Computed values

1. SiO2 on 4H-SiC(1-100), O atom (bonded to 1 H at 1.00 Å and 1 Si at 1.61 Å with an angle of 112°; bonded to the added H; 2.0 Å into the amorphous SiO2 from the interface) at interstitial H (charge -1; 1.2 Å into the amorphous SiO2 from the interface) in a stack: r2SCAN ΔSCF on HSE06 geometries (remark: atoms' shifts narrowly missed their lab check; one small model of the interface; its carriers may lie in a trap of the stack's own; the H stays a proton, with its electrons on the stack's own atoms) O 1s chemical shift relative to the same atom in the absence of the defect -1.62 eV
2. P diffusion along the coincidence-site-lattice interface between Cu(111) and β-Si3N4(0001), matched at 9:1 surface cells, rotated by 0°, Si3N4 strained by -0.3% and -0.3%: RPBE (remark: the same calculation in r2SCAN missed its lab check; an idealized interface) activation energy for diffusion along [-101] (including any defect formation energy) 1.23 eV, activation energy for diffusion along [1-21] (including any defect formation energy) 1.23 eV
3. InGaZnO4 in P2/m, N on O's site next to N on O's site, Ga and Zn ordered in rows, charge +1, spin 1/2, on the O site with 2 Ga and 2 Zn at a mean 1.99 Å and the O site with 2 Ga and 2 Zn at a mean 1.99 Å, about C2h symmetry, nucleus: O with 2 Ga at 1.87 to 1.93 Å and 2 Zn at 1.98 to 2.25 Å, 2.83 Å from the atom with the most spin, mean of 4 alike: DD-PBE0 on HSE06 geometries Fermi contact hyperfine coupling a_iso of ¹⁷O 2.36 MHz, ¹⁷O anisotropic hfi parameter (A∥ − a)/2 -1.68 MHz, ¹⁷O NQCC -4.20 MHz, net unpaired spin inside the atomic Voronoi polyhedron 0.007 electrons
4. first transition state in the aqueous cleavage of the Si-O bond of SiF3-OSn(OH)3 (a cluster model of a silicate of Sn) by HF, 3 further explicit waters, etchant at 1 mol/L, associative path; at this point: Si-F forms and H transfer: B3LYP-D4/C-PCM silicon–oxygen separation along the bond to the leaving group 1.583 Å, imaginary frequency magnitude 172 cm^-1, length of the partially formed Si-F bond 2.285 Å, angle θ between the incipient bond and the bond to the leaving group (LG) 85 deg
5. AbC CbA-stacked ZrSSe/ZrSe2 heterobilayer with ZrSSe on top, ordered Se-Zr-S from the bottom, sites lettered from the bottom, anions in capitals, strained to a common lattice: LDA (remark: not checked against measurements; rough, as the gap is nearly or fully closed) stacking energy with respect to AbC AcB 64.68 meV per unit cell, vdW gap d_vdW (atomic plane to atomic plane) 3.449 Å, potential step (top vacuum minus bottom vacuum) 92.0 mV
6. XeF2 adsorption on GaN(0001) covered by OH on 0.75 and H2O on 0.25 of the top Ga atoms, coverage 0.95 per nm², intact: r2SCAN+rVV10 (remark: not checked against measurements; the slab has an unscreened polarization field; the surface is metastable, as it has a lower form; at best metastable, as a reacted form is lower in r2SCAN+rVV10) E_ad (negative values indicate attraction to the surface) -0.45 eV
7. transition state of the gas-phase ligand exchange CoCp2 + Al(CH3)3 → Co(CH3)Cp + Al(CH3)2Cp, doublet path, step 1 of 2: ωB97X-D3(BJ) (remark: spin-contaminated) r(Co–C) of the scissile bond 2.11 Å, bond order (Mayer) of the Co–C bond broken on going from reactants to products 1.43, r(Al–C) of the scissile bond 1.99 Å, bond order (Mayer) of the Al–C bond broken on going from reactants to products 0.97, distance between the Co and C atoms that become bonded in the reaction 2.80 Å, Mayer bond order of the Co–C bond formed in the reaction 0.13
8. O dangling bond (backed by one Al) with added H near the interface of amorphous Al2O3 on monolayer MoS2, 0.3 Å into the amorphous Al2O3 from interface 2: r2SCAN+rVV10 (remark: one site in one model; includes a wider rearrangement of the stack; a lower structure may be missing; a form with H as a separate proton is probably lower; not checked against measurements) binding energy (positive if bound) relative to interstitial H 6.5 Å into the amorphous Al2O3 (Fermi level at the VBM of monolayer MoS2) -0.38 eV
9. an isolated pair of neutral Lu and Hg atoms, lowest electronic state found, relative to the separate atoms: scalar-relativistic MP2 (remark: not checked against measurements) interaction energy at a separation of 2.6 Å 0.016 eV, interaction energy at a separation of 2.8 Å -0.158 eV
10. hydroxylated monoclinic ZrO2(-111) with 4.5 bridging OH per nm², ordered monolayer of the silanetriol C8H20O3Si (O-H* + R-Si(OH)3 → O-Si(OH)2R* + H2O, R = octyl): r2SCAN+rVV10 on rev-vdW-DF2 geometries (remark: not checked against measurements; the silanes aren't cross-linked; a small difference, which magnifies errors; at one density or more, includes a rearrangement of the surface; at one density or more, protons moved, so the layer isn't quite the equation's product) energy change per molecule added on taking the packing density from 2.25 to 4.51 per nm² (negative if energy is released) -1.3 eV
11. 4H-SiC in P63mc, B on Si's site next to C on Si's site, in its lowest form at each charge: DD-r2SCAN (remark: not checked against measurements) minimum principal component of the elastic dipole tensor for q = 0 (positive = expansive) -23.6 eV, median of the three elastic dipole tensor eigenvalues for the defect with charge 0 (positive when the crystal tends to expand) -22.3 eV, elastic dipole tensor, max. principal value (q = 0, > 0 for expansion) -11.7 eV
12. IrO2 in P4_2/mnm, tetragonal, vacancy-assisted vanadium migration, on Ir's site, paired with a vacancy of Ir: PBEsol on r2SCAN geometries (remark: the same calculation in r2SCAN missed its lab check) Q at fixed vacancy concentration 3.93 eV
13. aqueous Si-N bond scission in Si(OSiH3)(NH2)2-NHSiH3, a silicon oxynitride cluster, by HF in the presence of H3PO4, 3 further explicit waters, etchant at 1 mol/L, its parts already together, associative path: PBE0-D3(BJ)/SMD//B3LYP-D4 (remark: this method missed its lab check) Gibbs free energy of the fourth intermediate (adduct) relative to the separated reactants at 25 °C -104.4 kJ mol⁻¹, relative free energy ΔG of the Si–N bond-breaking transition state TS5 at 25 °C (separated reactants taken as zero) -69.3 kJ mol⁻¹, Gibbs free energy of the product complex relative to the separated reactants at 25 °C -89.1 kJ mol⁻¹
14. CoSi2 in Fm-3m, fluorite-type structure, in shear on (110) along [001], other stresses relaxed: r²SCAN effective elastic constant of the slowest sound wave at shear strain γ = 10.5% 17.4 GPa
15. Zn atom dissolved interstitially in amorphous Ti47N33O20, relaxed from the largest voids, mean over sites: r²SCAN (remark: this method missed its lab check; a learned potential made the glass; the glass settled further at some sites; single hops understate the barrier to diffusion) migration barrier of the lowest-energy single hop, relative to its starting site 1.15 eV, E_sol(TS) of the lowest-barrier hop, ref. bulk Zn 2.51 eV
16. Al2O3 on (0001)-oriented Al0.25Ga0.75N, O atom (bonded to 3 Al at 1.75 to 1.89 Å; 1.9 Å from the defect's centre; 3.0 Å into the amorphous Al2O3 from the interface at the Ga face (0001) of Al0.25Ga0.75N) at an O vacancy (charge +2; 2.7 Å into the amorphous Al2O3 from the interface at the Ga face (0001) of Al0.25Ga0.75N) in a stack: HSE (remark: one small model of the interface; the glass has partly ordered) ground-state IAO charge of O -0.89 e
17. I-substituted H:Si(100)-(2×1) (6.8 I/nm² replacing H, originally one H per dimer atom), recoil ejection of SiI from the surface, kick along the outward normal to the group SiI as a whole, which has 3 Si-Si bonds to the surface and whose Si lies 2.45 Å below the highest atom, 1.18 nm² cell at 0 K: PBEsol on r2SCAN geometries (remark: the same calculation in r2SCAN missed its lab check on differences between elements' cohesive energies) E_removal (neutral SiI to infinite separation, unrelaxed) 5.96 eV
18. NH2/NH-terminated β-Si3N4(0001) (6.0 NH2 nm⁻², 6.0 NH nm⁻²), band of the Si-N stretch of NH2 bonded to Si (3 modes per cell) at the reacting site before the step N-H* + Ru(EtCp)(dmpd) → N-Ru(EtCp)* + Hdmpd (dmpd = 2,4-dimethylpentadienyl), 1.5 nm² cell: GGA-PBEsol (remark: such values missed their lab check in r2SCAN+rVV10) intensity-weighted band centre (harmonic) 826 cm^-1
19. a-HfO2 functionalized with OH at 6.7 groups/nm², N atom (bonded to 2 C and Ta; one of 4 alike) of intact adsorbed Ta(NMe2)5, coverage 0.84 per nm²: HSE06 ΔSCF on r2SCAN+rVV10 geometries (remark: its lab check passed, but had no case like this; one small patch, and a learned potential made the glass; a bond of the surface opens) N 1s binding energy (referenced to the vacuum level of the adsorbate-free surface, calibrated to one measured line) 402.45 eV
20. amorphous In-Ga-O with In:Ga = 2:1, Ga atom (bonded to 4 O; 3.53 Å from the defect) at interstitial H (charge -1; as H on metal; nearest metals In at 1.8 Å, In at 2.0 Å, In at 3.0 Å, In at 3.4 Å and Ga at 3.5 Å): r²SCAN (remark: not checked against measurements; a learned potential made the glass; usually not the lowest form at this charge; includes a lasting rearrangement of the glass; without the cell's charged background, about 0.2 eV higher per unit of positive charge; with the core hole its sign may differ) Ga 1s binding energy shift in the initial-state approximation, relative to the Ga mean in the pristine film -0.54 eV, Ga 1s binding energy shift without final-state effects, relative to the same atom in the absence of the defect -0.16 eV
21. a Si vacancy near the interface of SiO2 on Si0.75Ge0.25(110) strained to Si, 8.7 Å into the Si0.75Ge0.25 from interface 1, at a site bonded to 3 Ge + 1 Si: HSE (remark: one site in one model; one charge is only metastable; not converged with the cell's size; this method missed its lab check) optical (vertical) defect level for charge +1 → 0, referenced to the valence band edge of Si0.75Ge0.25 0.19 eV, relaxation energy after the vertical transition from charge +1 to 0 0.38 eV, optical (vertical) defect level for charge 0 → +1, referenced to the valence band edge of Si0.75Ge0.25 -0.42 eV, relaxation energy after the vertical transition from charge 0 to +1 0.22 eV, ΔQ (+1/0) 9.8 amu^½ Å
22. vitreous As2Se3, reaction Se-Se + H2 → Se-H + H-Se of one molecule with one Se-Se bond, lowest found in a search over such bonds: PBE0-D3(BJ) on r2SCAN+rVV10 geometries (remark: barely checked against measurements; a learned potential made the glass; probably about 0.2 eV too low, to judge by coupled cluster on molecules) E_TS (vs. free gas + empty glass) 1.31 eV
23. the aqueous oxidation of the Al-P bond of Al(OH)2(H2O)-PH2 (a cluster model of AlP) by H2O2, 3 further explicit waters, etchant at 1 mol/L, multistep oxidation: ωB97M-V/SMD//B3LYP-D4 (remark: this method missed its lab check; the change with temperature is unreliable; B3LYP-D4 and ωB97M-V disagree, so the saddle may be misplaced; probably too high, as this functional overestimates saddles with a long O-O bond; the metal has fewer neighbors than in many solids, so may react far more easily than its film; the metal may hold too few waters; ωB97M-V's barriers on metals are below measured ones) effective activation Gibbs energy at 80 °C (maximum rise above the lowest preceding minimum, reactants included) 78.5 kJ mol⁻¹, log10 k (Eyring, per bond, k in s⁻¹, 80 °C, 1 M etchant) 1.3
24. TaN in P-62m, hexagonal, vacancy-assisted Ir migration, on Ta's site, paired with a vacancy of Ta: r²SCAN (remark: not checked against measurements; activation energies built on it missed their lab check) E_m along [001] 3.50 eV, upper bound on the 3D migration barrier 4.82 eV, highest saddle-point energy for solute jumps, relative to the most stable solute–vacancy pair 1.42 eV
25. (11-20) 180° domain wall in R3c LiNbO3, the Y wall, at -2% biaxial strain across the polar axis: HSE06 on r2SCAN+rVV10 geometries (remark: not checked against measurements) domain wall formation energy per unit area 186.6 mJ/m²
26. Al3Sc in Pm-3m, dissolved Be, rich limits set by the pure elements or spontaneous vacancies, ignoring other compounds: PBEsol on r2SCAN geometries (remark: the same calculation in r2SCAN missed its lab check) equilibrium activation energy for diffusion by the Al vacancy mechanism, relative to its most stable site (Al-rich limit) 2.68 eV, equilibrium activation energy for diffusion by the Al vacancy mechanism, relative to its most stable site (Sc-rich limit) 2.04 eV
27. amorphous In-Ga-Zn oxide (In:Ga:Zn = 1:1:2), O atom (neighbours Ga at 1.89 Å (which has 4 O), Zn at 1.93 Å (3 O), Zn at 2.02 Å (4 O), In at 2.59 Å (6 O); 3.14 Å from the defect) at an O vacancy holding one H (charge 0; as H on metal; the missing O was bonded to 3 In and 1 Zn; nearest metals Zn at 1.9 Å, In at 2.0 Å, In at 2.3 Å, In at 2.6 Å and Zn at 3.7 Å): r²SCAN (remark: not checked against measurements; a learned potential made the glass; it may ionize in a larger cell; this form is never the stable one in HSE06) ¹⁷O a_iso -101 MHz, smallest-magnitude principal component of the oxygen-17 hyperfine interaction -93.0 MHz, principal ¹⁷O hyperfine coupling constant of intermediate magnitude -93.0 MHz, largest-magnitude principal value of the ¹⁷O hyperfine tensor -117 MHz
28. α-Ga2O3 (R-3c) with 1.56 % of the Ga atoms substituted by Ge, i.e. 6.5×10²⁰ Ge per cm³, periodic array of neutral dopants, at the undoped r2SCAN lattice, no spin-orbit coupling: LAK on r2SCAN geometries (remark: the same calculation in HSE06 missed its lab check) computed dopant-induced band-gap change ΔE_g between host-derived band edges -0.055 eV
29. Ir(111) with a quarter monolayer of O adsorbed at fcc hollows in a (2×2) pattern, surface O atom (bonded to Ir, and to S of the adsorbate; 0.9 Å above the adsorbate-free surface's top heavy atom) beside reacted SOCl2 (split into ClOS (on Ir and O) and Cl (on Ir)), coverage 0.98 per nm²: PBEsol ΔSCF on r2SCAN+rVV10 geometries (remark: other products may be lower) O 1s binding energy (referenced to the Fermi level, calibrated to one measured line) 530.96 eV
30. gaseous Mo(O)H2, name: dihydridooxomolybdenum: binary-encounter-Bethe (BEB) theory on G0W0 levels//ωB97X-D3(BJ) (remark: not checked against measurements) Maxwellian electron-impact ionization rate coefficient at T_e = 2 eV 2.2e-16 m³/s, Maxwellian electron-impact ionization rate coefficient at T_e = 3 eV 1.8e-15 m³/s, Maxwellian electron-impact ionization rate coefficient at T_e = 5 eV 1.2e-14 m³/s, Maxwellian electron-impact ionization rate coefficient at T_e = 10 eV 5.7e-14 m³/s
31. a-HfO2-coated a-InGaZn4O7, O atom (bonded to 1 Ga at 1.97 Å, 2 Zn at 1.98 to 2.06 Å and 1 In at 2.14 Å; 2.6 Å from the defect's centre; 3.5 Å into the amorphous InGaZn4O7 from the interface) at an O vacancy (charge 0; 2.7 Å into the amorphous InGaZn4O7 from the interface) in a stack: HSE (remark: one small model of the interface) ground-state IAO charge of O -1.05 e
32. product complex of the gas-phase ligand exchange Mo(CH2CHCH2)Cp(CO)2 + SiH2I2 → MoCpI(CO)2 + SiH2ICH2CHCH2, singlet: r2SCAN-D4//ωB97X-D3(BJ) (remark: not checked against measurements) ΔH(298 K) relative to separated reactants -15.2 kJ mol⁻¹